Within PBE+D4, Bi2O2Te(101) (space group I4/mmm, tetragonal) (3.8 Å thick layer) (remark: doubtful: it includes the strain energy of another functional's geometry) is found to have an E_surf of 0.64 J m⁻². The point defect Sn_Ga (site 2 of 2) in InGaAlAs3 (space group Cm, monoclinic) (1 in every 6 substituted) was studied in DFT-LDA, where its energy of substitution equals 1.22 eV. CoNiAl2(110) (space group P4/mmm, tetragonal) (4.0 Å thick layer) was studied in DFT-LDA, where its work function Φ equals 4.83 eV. B2NP(11-20) (space group R3m, rhombohedral) (8.7 Å thick layer) was studied in vdW-DF-cx, where its EA equals 4.66 eV.